chalcopyrite As2BeSi in I-42d, #122, (101) surface; r2SCAN+rVV10; surface energy σ 1.2 J m-2